Calculated properties

| compound | symmetry | functional | atomic volume [Å³ per atom] |
|---|---|---|---|
| PtGeSi | I-4m2 | MACE-MPA-0 (machine-learned potential) | 17 |